DFT results

At the vdW-DF3-opt2 level, Zn4CdIn3Ga4 (#107) shows a density of states within about 0.4 eV of the Fermi energy of 0.419 states/eV per atom.
According to PBEsol, Co substituting for Cu in Hf2CuGa (Fm-3m) (25% Co) (remark: doubtful: the cells may differ in a second way, such as a distortion that only some of them made, so their differences needn't come from the stated change) has a density of states within about 0.4 eV of the Fermi energy of 0.642 states/eV per atom.
At the HISS level, the Pb_Si defect in SrPt2CuSi2 (#164) (1-in-8 replacement) shows a density of states within about 0.4 eV of the Fermi energy of 0.241 states/eV per atom.
At the TASK level, MgPd2Au5 (#55) shows a density of states within about 0.4 eV of the Fermi energy of 0.233 states/eV per atom.
At the r2SCAN+SOC level, the neutral Ga_Pt defect in SrPt3Ga2 (#191) (calculated in a cell of 36 atoms) shows a density of states within about 0.4 eV of the Fermi energy of 0.322 states/eV per atom.
According to HSE12s, the neutral Va_Ag defect (site 2 of 3) in Ba2Ag4SnGe3 (#115) (calculated in a cell of 40 atoms) has a density of states within about 0.4 eV of the Fermi energy of 0.460 states/eV per atom.
At the PBEsol level, the neutral Va_Si defect (4-fold site) in Sr2Pt4NiSi3 (#115) (calculated in a cell of 30 atoms) shows a density of states within about 0.4 eV of the Fermi energy of 0.627 states/eV per atom.
According to optB88-vdW, a neutral Ti interstitial in HfTiNi2Ge4 (P4mm) (32-atom cell) has a density of states within about 0.4 eV of the Fermi energy of 0.652 states/eV per atom.
At the LDA level, the Au_Ni defect in PtPd4Ni4 (#139) (1-in-12 replacement) shows a density of states within about 0.4 eV of the Fermi energy of 1.562 states/eV per atom, a spin polarization near the Fermi level of -49.99 %, a cell spin magnetic moment of 12.9 Bohr magnetons and a largest atomic spin magnetic moment of 0.808 Bohr magnetons.
At the PBEsol level, TiIr4Zn2Ga (#123) shows a density of states within about 0.4 eV of the Fermi energy of 0.207 states/eV per atom.
According to HSE06, Sb substituting for Pt in fluorite-type PtSn2 (Fm-3m) (1 in 8) (remark: doubtful) has a density of states within about 0.4 eV of the Fermi energy of 0.398 states/eV per atom.
According to HSE06, V5InC2 (#71) has a density of states within about 0.4 eV of the Fermi energy of 0.369 states/eV per atom.